Calculated properties

[rMS-RPBEl] tetragonal TiNbMo6 (P4/mmm), +1.5% [110]/[001] shear strain: DOS within ~0.2 eV of EF = 0.599 states/eV per atom
[v2-sregTM] trigonal CuNi2In2 (P-3m1): DOS within ~0.2 eV of EF = 0.580 states/eV per atom
[HSE06] monoclinic AuCuZn4 (C2/m): DOS within ~0.2 eV of EF = 0.176 states/eV per atom
[WC] tetragonal dichromium boride, (001) plane strained biaxially by +2%, remaining dimensions unchanged: DOS within ~0.2 eV of EF = 0.954 states/eV per atom
[HSE06] tetragonal V2NbGa2 (P4/mbm): DOS within ~0.2 eV of EF = 0.351 states/eV per atom
[PBEsol] orthorhombic NiSi2P3 (Imm2), under uniaxial strain of +3% in the [001] direction: DOS within ~0.2 eV of EF = 0.215 states/eV per atom, strain energy = 5.622 meV/atom, uniaxial stress (+ tensile, − compressive) = 3.730 GPa
[r2SCAN] HfCo2P2 (P-3m1): DOS within ~0.2 eV of EF = 0.758 states/eV per atom
[PBEsol] cubic Ru3Ge (Pm-3m): DOS within ~0.2 eV of EF = 1.741 states/eV per atom, avg. Fermi velocity vF = 2.495 10⁵ m/s, spin polarisation near the Fermi level = -4.33 %, VRH shear modulus G = 21.79 GPa, aggregate Young's modulus Y (VRH) = 63.68 GPa, elastic stiffness constant C11 = 282.5 GPa
[r2SCAN] cubic CrPt6Cu (Fm-3m), under 4 GPa pressure: DOS within ~0.2 eV of EF = 1.125 states/eV per atom, spin polarisation near the Fermi level = 10.77 %, max. atomic spin moment ms = 2.881 μ_B
[HSE06] Li2PtAl (F-43m): DOS within ~0.2 eV of EF = 0.286 states/eV per atom, avg. Fermi velocity vF = 10.41 10⁵ m/s
[r2SCAN-L] Na4Si3Ge (Pmm2): DOS within ~0.2 eV of EF = 0.272 states/eV per atom
[HISS+SOC] niobium gallium carbide MAX phase (P6_3/mmc), under uniaxial strain of +1% in the [0001] direction: DOS within ~0.2 eV of EF = 0.324 states/eV per atom, strain energy = 0.975 meV/atom, uniaxial stress (+ tensile, − compressive) = 2.446 GPa
[LDA] trigonal Co3Ni2 (P-3m1) (remark: doubtful): DOS within ~0.2 eV of EF = 1.634 states/eV per atom, spin polarisation near the Fermi level = -39.41 %, max. atomic spin moment ms = 1.589 μ_B
[r2SCAN] orthorhombic ordered Ta0.5Nb0.5Ru2Co (Pmm2): DOS within ~0.2 eV of EF = 1.033 states/eV per atom
[PBEsol] orthorhombic CrPt (Pmma) (remark: not the ground state; doubtful): DOS within ~0.2 eV of EF = 0.915 states/eV per atom, avg. Fermi velocity vF = 2.783 10⁵ m/s, VRH shear modulus G = 152.2 GPa, aggregate Young's modulus Y (VRH) = 389.8 GPa, Voigt-Reuss-Hill Poisson ratio ν_VRH = 0.281, polycrystalline longitudinal sound velocity = 5.630 km s⁻¹
[PBEsol] hexagonal Mg3La3Pt2Zn (P-62m): DOS within ~0.2 eV of EF = 0.640 states/eV per atom
[HSE06] AlSn (P-6m2), on the lattice of InSn: DOS within ~0.2 eV of EF = 0.374 states/eV per atom
[SCAN] orthorhombic WIr2Co (Ama2): DOS within ~0.2 eV of EF = 0.448 states/eV per atom, spin polarisation near the Fermi level = 3.07 %, max. atomic spin moment ms = 1.459 μ_B
[r2SCAN+D3(BJ)-ATM] ScRuZn5 (P4/mmm): DOS within ~0.2 eV of EF = 0.552 states/eV per atom
[AM05] trigonal Ru3MoN2 (P3m1): DOS within ~0.2 eV of EF = 0.758 states/eV per atom
[r2SCAN] tetragonal WPtNi2Ge2 (P4mm): DOS within ~0.2 eV of EF = 0.660 states/eV per atom
[PBEsol] Rh3AgCu2Al2 (Pmmm), +1.6% uniaxial strain along [010]: DOS within ~0.2 eV of EF = 0.376 states/eV per atom, strain energy = 2.428 meV/atom, uniaxial stress (+ tensile, − compressive) = 3.649 GPa
[r2SCAN+rVV10+SOC] orthorhombic Ta3W (Immm), +3.6% [100]/[010] shear strain: DOS within ~0.2 eV of EF = 0.911 states/eV per atom, avg. Fermi velocity vF = 4.815 10⁵ m/s
[PBEsol] cubic La3RuSn (Pm-3m), under 1 GPa pressure: DOS within ~0.2 eV of EF = 0.574 states/eV per atom